Compound & Space group & System & Method & Remark & Result \\
\hline
monoclinic ordered AlAs$_{0.875}$Sb$_{0.125}$ & No. 6 & neutral interstitial hydrogen atom, 32-atom simulation cell & TPSS & doubtful & net spin moment of the cell 0.238 μB; largest spin moment on one atom 0.029 μB \\
SnPS3 & Pc & Al substituting for Sn (9-fold site), 25% Al & DFT-LDA & - & net spin moment of the cell 1 μB; largest spin moment on one atom 0.393 μB \\
cubic CsAlO$_{2}$ & No. 227 & neutral aluminum monovacancy, 32-atom simulation cell & DFT (PBE) & doubtful & net spin moment of the cell 3 μB \\
tetragonal ordered Ge$_{0.5}$Si$_{2.5}$N$_{4}$ & No. 82 & neutral nitrogen monovacancy (next to 1 Ge and 2 Si), 28-atom simulation cell & PBEsol+D3(BJ) & - & net spin moment of the cell 0.999 μB; largest spin moment on one atom 0.159 μB \\
monoclinic CdZnW$_{2}$O$_{8}$ & No. 3 & fluorine-for-oxygen substitution (site 2 of 4), 12.5% F substitution & TPSS & - & net spin moment of the cell 0.996 μB; largest spin moment on one atom 0.650 μB \\
Zn6SSe5 & P3m1 & neutral Zn interstitial, 48-atom cell & r2SCAN meta-GGA & doubtful & net spin moment of the cell 0.000 μB \\
GaAl3P2As2 & Pm & Si substituting for Ga, 1 in 4 & r2SCAN meta-GGA & doubtful & net spin moment of the cell 0.165 μB; largest spin moment on one atom 0.026 μB \\
tetragonal BaSrHfZrO$_{6}$ & No. 123 & antimony-for-zirconium substitution, 1 of 4 replaced & DFT (PBE) & doubtful & net spin moment of the cell 0.107 μB; largest spin moment on one atom 0.030 μB \\
hexagonal Nb$_{4}$VSe$_{8}$ & No. 194 & phosphorus-for-selenium substitution (3-fold site), 1 of 16 replaced & HSE06 hybrid DFT & - & net spin moment of the cell 3.729 μB; largest spin moment on one atom 1.951 μB \\
tetragonal TaNbV$_{2}$O$_{10}$ & No. 75 & nitrogen-for-oxygen substitution (site 4 of 4), 1 of 20 replaced & DFT (PBE) & doubtful & net spin moment of the cell 1 μB; largest spin moment on one atom 0.812 μB \\
Na2TaNbO6 & R3 & neutral Nb vacancy, 40-atom cell & r2SCAN meta-GGA & - & net spin moment of the cell 5 μB; largest spin moment on one atom 0.778 μB \\
β-Ge$_{3}$N$_{4}$ & - & bismuth-for-germanium substitution, 1 of 12 replaced & DFT (PBEsol) & doubtful & net spin moment of the cell 0.500 μB; largest spin moment on one atom 0.070 μB \\